{"formula": "ScSi(0 1 0) surface", "sg": "Cmcm, No. 63", "case": "outer planes as cut: Si/Sc/Sc/Si at depths of 0.0/0.6/2.8/3.3 Å, axes: 4.0 × 9.9 × 3.7 Å", "xc": "RPBE//rev-vdW-DF2", "remark": "not checked against measurements", "work function [eV]": 4.66}
{"formula": "neutral Al atom interacting with a neutral Ta atom in vacuum", "case": "lowest state found, E(AB) − E(A) − E(B)", "xc": "scalar-relativistic Hartree-Fock", "remark": "not checked against measurements; lacks spin-orbit coupling, which matters here", "interaction energy (1.5 Å apart) [eV]": 16.17, "interaction energy (1.6 Å apart) [eV]": 11.40, "interaction energy (1.8 Å apart) [eV]": 5.009, "interaction energy (2 Å apart) [eV]": 1.681, "interaction energy (2.2 Å apart) [eV]": 0.020, "interaction energy (2.4 Å apart) [eV]": -0.641}
{"formula": "single molybdenum adatom on Co(0001) whose surface layer is a quarter Au", "xc": "RPBE", "remark": "functionals disagree on its spin; the added element's arrangement is assumed", "energy change on exchange with a surface atom [eV]": -1.280}
{"formula": "H-covered 4H-SiC(0001) with bilayer steps, apart from the reacting sites", "case": "reaction PH3(g) → PH2* + H* (dissociative adsorption) at two neighbouring atoms of a step's edge (bare C and bare C), surface supercell of 2.62 nm²", "xc": "RPBE//r2SCAN+rVV10", "remark": "r2SCAN+rVV10 missed its lab check on barriers; a spin crossing wasn't calculated", "activation barrier (from the adsorbed state) [eV]": 0.08, "transition-state energy (relative to the separated reactants) [eV]": -0.71, "reverse barrier [eV]": 2.05}
{"formula": "α-cristobalite SiO2(101) with 4.9 single silanols per nm², after replacing 3.7 OH per nm² by F", "case": "removal of one surface atom as SiF4(g), 1.63 nm² cell", "xc": "r2SCAN+rVV10", "remark": "not checked against measurements; an upper bound", "removal energy (at the easiest site found, with any ligands taken from the surface) [eV]": 11.79}
{"formula": "(1̄11) HfF₄ surface", "case": "ligand transfer F* + Hhfac → hfac* + HF, which hands hfac to a top Hf atom (originally bonded to 6 F), cell area 1.78 nm²", "xc": "RPBE//r2SCAN+rVV10", "remark": "not checked against measurements", "adsorption energy before reaction (negative if bound) [eV]": 0.56, "reaction energy (from the separated reactants to the separated products) [eV]": 0.54, "reaction energy (from the separated reactants to the adsorbed products, before desorption) [eV]": 0.40, "desorption energy of the gaseous product [eV]": 0.15}
{"formula": "Ni/Si-terminated NiSi(111) with adsorbed Ni(PF₃)", "xc": "rev-vdW-DF2", "net Bader charge on the adsorbate [e]": -0.33, "work function change on adsorption (one adsorbate per 1.16 nm²) [eV]": 0.17, "highest harmonic wavenumber of the adsorbate [cm-1]": 826}
{"formula": "gas-phase dissociation Ir(CO)(CNMe)⁺ → Ir(CO) + CNMe⁺", "case": "CNMe: methyl isocyanide", "xc": "ωB97M-V//ωB97X-D3(BJ)", "remark": "not checked against measurements; a ground state's spin is unsure; the ion may have a lower form", "dissociation energy at 0 K [eV]": 6.19}
{"formula": "decomposition of adsorbed cyclic CH(SiH₂)CHCHCHCH to adsorbed cyclopentadienyl and adsorbed SiH₂ on the silicon-terminated (011) surface of PtSi (axes ordered b < a < c)", "xc": "r2SCAN+rVV10//rev-vdW-DF2", "remark": "the same calculation in rev-vdW-DF2 missed its lab check; a much lower path may exist", "activation barrier from the adsorbed reactant [eV]": 1.31}
{"formula": "oxygen vacancy near the a-Al₂O₃/β-Ga₂O₃(2̄01) interface", "case": "1.1 Å into the β-Ga2O3 from interface 1", "xc": "TASK", "remark": "one site in one model; a metastable level in HSE06; the same calculation in HSE06 missed its lab check", "transition level above valence band of β-Ga2O3 (+2/+1) [eV]": 1.89, "transition level above valence band of β-Ga2O3 (+1/0) [eV]": 1.25}
{"formula": "NH3 adsorbed on Ru(0001) precovered with 1.9 (Cp) per nm²", "case": "1.59 nm² cell", "xc": "optB88-vdW//rev-vdW-DF2", "remark": "the same calculation in rev-vdW-DF2 missed its lab check on clean surfaces", "adsorption energy (negative if bound) [eV]": -0.81}
{"formula": "pseudomorphic Al₀.₂₅Ga₀.₇₅N layer on a GaN(0001) substrate", "case": "N atom (bonded to 4 Ga at 1.95 Å; 1.0 Å into the Al0.25Ga0.75N from the interface at the Ga face (0001) of GaN) in a stack", "xc": "HSE06", "remark": "one small model of the interface; the alloy is an ordered stand-in", "intrinsic-atomic-orbital (IAO) charge of N (ground state) [e]": -0.86}
{"formula": "elementary step CH₂CHCH₂* + O* → CH₂CCH₂* + OH* on Ir(211)", "xc": "rev-vdW-DF2", "remark": "not checked against measurements", "reaction energy (each species adsorbed separately) [eV]": 0.42}
{"formula": "amorphous Si3N4 with 4.3 NH2 and 4.3 NH per nm²", "case": "reaction [C2H3O2]* + Ru(EtCp)(dmpd) → dmpd* + [C2H3O2]Ru(EtCp) (Ru(EtCp)(dmpd) = (2,4-dimethylpentadienyl)(ethylcyclopentadienyl)ruthenium) at a full inhibitor layer of acetic acid (bound by AcOH + NH2* → C2H3O2* + NH3; 4.3 per nm²), less one molecule per cell,, 1.16 nm² cell, gas at 10 Pa", "xc": "transition-state theory on rev-vdW-DF2//r2SCAN+rVV10", "remark": "not checked against measurements; from a constrained structure, not a true saddle; its edge-sharing tetrahedra may be unusually reactive; one patch of a glass that a learned potential made; the final products' energy is unknown; the slab has a lower form; with estimated vibrations", "log10 of the net rate per site in s⁻¹, ignoring competing reactions (150 °C)": -49.8, "log10 of the net rate per site in s⁻¹, ignoring competing reactions (250 °C)": -40.5, "log10 of the net rate per site in s⁻¹, ignoring competing reactions (350 °C)": -34.1}
{"formula": "a regular Zn-O bond near the interface of amorphous HfO2 on amorphous InGaZn4O7", "case": "1.9 Å into the amorphous InGaZn4O7 from interface 2, total charge 0, reaction: Zn-O + H2 → Zn-H + H-O", "xc": "r2SCAN + harmonic transition-state theory", "remark": "one path at one site in one model; may include a change elsewhere in the stack; only H's modes are counted; no tunnelling; not checked against measurements", "kinetic isotope effect on the forward rate, hydrogen over deuterium (at 125 °C)": 2.3, "kinetic isotope effect on the forward rate, hydrogen over deuterium (at 400 °C)": 2.1}
{"formula": "antipolar orthorhombic (Pbca) Hf0.5Zr0.5O2 with Ce on 3.12% of the cation sites", "case": "stress-free, one quasi-random Zr16Hf15CeO64 cell", "xc": "r2SCAN", "remark": "not checked against measurements", "energy relative to the polar Pca21 phase [meV per formula unit]": -11.3}